Q: What does r2SCAN+rVV10 give for CaLaAgTeSe2 in Cmcm?
A: The Ag-site Vzz is 3.54 ×10²¹ V/m², the Ag-site field-gradient asymmetry parameter is 0.08, the Ca-site Vzz is -1.54 ×10²¹ V/m², the Ca-site field-gradient asymmetry parameter is 0.07, the Ca NQCC (absolute value) is 1.51 MHz and the highest ν_NQR(Ca) is 0.324 MHz.

Q: What does r2SCAN meta-GGA give for CaMgP₂O₇ in P1̄, #2?
A: The Ca-site Vzz is 3.56 ×10²¹ V/m², the Ca-site field-gradient asymmetry parameter is 0.22, the Ca NQCC (absolute value) is 3.51 MHz, the highest ν_NQR(Ca) is 0.748 MHz, the Mg-site Vzz is -0.48 ×10²¹ V/m² and the Mg-site field-gradient asymmetry parameter is 0.49.

Task: estimate the r2SCAN meta-GGA result for MnScInS₃ in Pnma, #62.
Answer: Mn-site Vzz -6.90 ×10²¹ V/m², Mn-site field-gradient asymmetry parameter 0.08, Mn NQCC (absolute value) 55.1 MHz, highest ν_NQR(Mn) 16.5 MHz, Sc-site Vzz -0.69 ×10²¹ V/m² and Sc-site field-gradient asymmetry parameter 0.53

Q: What does r2SCAN meta-GGA give for HfTi5Sn3 in P63/mcm?
A: The Hf-site Vzz is 4.73 ×10²¹ V/m², the Hf-site field-gradient asymmetry parameter is 0.00, the Hf NQCC (absolute value) is 385 MHz, the highest ν_NQR(Hf) is 82.5 MHz, the Sn-site Vzz is 4.33 ×10²¹ V/m² and the Sn-site field-gradient asymmetry parameter is 0.50.

Q: What does r2SCAN meta-GGA give for Hf2RhGa3 in Cm?
A: The Rh-site Vzz is 4.80 ×10²¹ V/m² and the Rh-site field-gradient asymmetry parameter is 0.82.

Task: estimate the r2SCAN+rVV10 result for C₁₆H₁₁N₂OP in P1̄, #2.
Answer: P-site Vzz 2.63 ×10²¹ V/m², P-site field-gradient asymmetry parameter 0.76, O-site Vzz 8.19 ×10²¹ V/m², O-site field-gradient asymmetry parameter 0.17, O NQCC (absolute value) 5.07 MHz and highest ν_NQR(O) 1.51 MHz

Task: estimate the r2SCAN meta-GGA result for BaRu4Sn6 in I-42m.
Answer: Ba-site Vzz 13.3 ×10²¹ V/m², Ba-site field-gradient asymmetry parameter 0.00, Ba NQCC (absolute value) 75.9 MHz, highest ν_NQR(Ba) 38.0 MHz, Ru-site Vzz 4.69 ×10²¹ V/m² and Ru-site field-gradient asymmetry parameter 0.58

Task: estimate the r2SCAN+rVV10 result for SnSbTeSe2 in P21/m.
Answer: Sn-site Vzz -4.40 ×10²¹ V/m², Sn-site field-gradient asymmetry parameter 0.95, Sb-site Vzz 2.13 ×10²¹ V/m², Sb-site field-gradient asymmetry parameter 0.16, Sb NQCC (absolute value) 27.9 MHz and highest ν_NQR(Sb) 8.34 MHz

Task: estimate the r2SCAN meta-GGA result for Zr6C2O3N in C2/m.
Answer: C-site Vzz 0.44 ×10²¹ V/m², C-site field-gradient asymmetry parameter 0.01, N-site Vzz 1.05 ×10²¹ V/m², N-site field-gradient asymmetry parameter 0.01, N NQCC (absolute value) 0.519 MHz and highest ν_NQR(N) 0.390 MHz

Q: What does r2SCAN meta-GGA give for AmMoO5 in P21/c?
A: The Mo-site Vzz is 2.82 ×10²¹ V/m², the Mo-site field-gradient asymmetry parameter is 0.53, the Mo NQCC (absolute value) is 1.50 MHz and the highest ν_NQR(Mo) is 0.429 MHz.

Task: estimate the r2SCAN+U+rVV10 result for TlYFeCl6 in C2.
Answer: Tl-site Vzz -2.86 ×10²¹ V/m², Tl-site field-gradient asymmetry parameter 0.20, Y-site Vzz 1.24 ×10²¹ V/m², Y-site field-gradient asymmetry parameter 0.36, Fe-site Vzz 20.5 ×10²¹ V/m² and Fe-site field-gradient asymmetry parameter 0.09

Task: estimate the r2SCAN+rVV10 result for Y₃Bi₂Te in P3̄m1, #164.
Answer: Bi-site Vzz 2.60 ×10²¹ V/m², Bi-site field-gradient asymmetry parameter 0.00, Bi NQCC (absolute value) 26.5 MHz, highest ν_NQR(Bi) 4.42 MHz, Te-site Vzz -3.19 ×10²¹ V/m² and Te-site field-gradient asymmetry parameter 0.00

Q: What does r2SCAN meta-GGA give for YRh₂Sn in I4/mmm, #139?
A: The Y-site Vzz is -0.55 ×10²¹ V/m², the Y-site field-gradient asymmetry parameter is 0.00, the Rh-site Vzz is -0.45 ×10²¹ V/m², the Rh-site field-gradient asymmetry parameter is 0.00, the Sn-site Vzz is -0.79 ×10²¹ V/m² and the Sn-site field-gradient asymmetry parameter is 0.00.

Q: What does r2SCAN meta-GGA give for Ti₅FeRh₆ in Immm, #71?
A: The Fe-site Vzz is 2.75 ×10²¹ V/m² and the Fe-site field-gradient asymmetry parameter is 0.01.

Task: estimate the r2SCAN+rVV10 result for Tl₂CaNb₂O₇ in C2/m, #12.
Answer: Nb-site Vzz -9.44 ×10²¹ V/m², Nb-site field-gradient asymmetry parameter 0.13, Nb NQCC (absolute value) 73.1 MHz and highest ν_NQR(Nb) 12.2 MHz

Q: What does r2SCAN meta-GGA give for Zr₂Nb₂Rh in I4/mmm, #139?
A: The Zr-site Vzz is -1.21 ×10²¹ V/m², the Zr-site field-gradient asymmetry parameter is 0.00, the Zr NQCC (absolute value) is 5.13 MHz, the highest ν_NQR(Zr) is 1.54 MHz, the Nb-site Vzz is 6.92 ×10²¹ V/m² and the Nb-site field-gradient asymmetry parameter is 0.00.

Task: estimate the r2SCAN meta-GGA result for LaYPdAg in Amm2, #38.
Answer: La-site Vzz -5.48 ×10²¹ V/m², La-site field-gradient asymmetry parameter 0.61, La NQCC (absolute value) 27.3 MHz, highest ν_NQR(La) 5.62 MHz, Y-site Vzz 2.78 ×10²¹ V/m² and Y-site field-gradient asymmetry parameter 0.08

Q: What does r2SCAN meta-GGA give for V3CrB4 in Pmm2?
A: The Cr-site Vzz is -2.63 ×10²¹ V/m², the Cr-site field-gradient asymmetry parameter is 0.25, the Cr NQCC (absolute value) is 9.54 MHz and the highest ν_NQR(Cr) is 4.82 MHz.

Task: estimate the r2SCAN meta-GGA result for BaMg11Pd in C2/m.
Answer: Ba-site Vzz 4.49 ×10²¹ V/m², Ba-site field-gradient asymmetry parameter 0.41, Ba NQCC (absolute value) 25.6 MHz, highest ν_NQR(Ba) 13.2 MHz, Pd-site Vzz -2.71 ×10²¹ V/m² and Pd-site field-gradient asymmetry parameter 0.95

Q: What does r2SCAN meta-GGA give for Ca2Pt2Ag in Immm?
A: The Ca-site Vzz is -2.46 ×10²¹ V/m², the Ca-site field-gradient asymmetry parameter is 0.83, the Ca NQCC (absolute value) is 2.43 MHz, the highest ν_NQR(Ca) is 0.482 MHz, the Ag-site Vzz is 13.7 ×10²¹ V/m² and the Ag-site field-gradient asymmetry parameter is 0.80.

Q: What does r2SCAN+rVV10 give for Ba₂ZnHfTe₅ in Cmc2₁, #36?
A: The Zn-site Vzz is 6.05 ×10²¹ V/m², the Zn-site field-gradient asymmetry parameter is 0.43, the Zn NQCC (absolute value) is 17.8 MHz, the highest ν_NQR(Zn) is 5.18 MHz, the Hf-site Vzz is -13.2 ×10²¹ V/m² and the Hf-site field-gradient asymmetry parameter is 0.14.

Task: estimate the r2SCAN+U result for Co2FeV3(PO4)6 in P1.
Answer: Fe-site Vzz 1.24 ×10²¹ V/m² and Fe-site field-gradient asymmetry parameter 0.27

Q: What does r2SCAN+rVV10 give for TlCa₂ScBr₈ in P2/m, #10?
A: The Sc-site Vzz is 2.59 ×10²¹ V/m², the Sc-site field-gradient asymmetry parameter is 0.36, the Sc NQCC (absolute value) is 13.8 MHz and the highest ν_NQR(Sc) is 2.91 MHz.

Task: estimate the r2SCAN meta-GGA result for Ti2FePt9 in P4/mmm.
Answer: Ti-site Vzz -0.08 ×10²¹ V/m², Ti-site field-gradient asymmetry parameter 0.22, Ti NQCC (absolute value) 0.482 MHz, highest ν_NQR(Ti) 0.103 MHz, Fe-site Vzz 0.72 ×10²¹ V/m² and Fe-site field-gradient asymmetry parameter 0.85